Computed values

## NiCuIn₃ in P3m1, no. 156, -0.5% [1-100] uniaxial strain
PET-OMat-S (machine-learned potential) results
energy relative to the unstrained cell: 0.103 meV/atom
uniaxial stress, positive in tension: -0.359 GPa

## HfSiC₂ in Cm, no. 8
PET-MAD-S 1.6 (machine-learned potential) results
shear modulus (Hill average): 116.2 GPa
Young's modulus (Hill average): 290.2 GPa

## Pd₄Co₂Si₃ in Amm2, no. 38, ferromagnetic
PBEsol results
volume: 12.8 Å³/atom

## SrMg₂ Laves phase
r2SCAN results
theoretical band gap: 0.00 eV

## LiCuO in Cmcm, no. 63
PBE results
theoretical smallest direct gap: 1.336 eV

## K₃NaCrCl₆ in R-3m, no. 166, under an applied pressure of 8 GPa
r2SCAN results
lattice constant a: 11.74 Å
lattice constant c: 6.177 Å
density: 2.735 g/cm³
mean distance to the nearest neighbour: 2.582 Å
shortest distance from Cl to its first shell of neighbours: 2.464 Å
longest distance from Cl to its first shell of neighbours: 2.464 Å

## Fe13Pt3 in P4/mmm
AM05 results
density of states within about 0.4 eV of the Fermi level: 0.838 states/eV per atom
spin polarisation near the Fermi level: -37.45 %
largest spin moment on one atom: 2.713 μB

## ordered Sr₀.₅Ca₀.₅Zr₀.₅Ti₀.₅O₃ in I-4, no. 82, -1% [100] uniaxial strain
PET-MAD-S 1.6+D3(BJ) (machine-learned potential) results
volume: 12.3 Å³/atom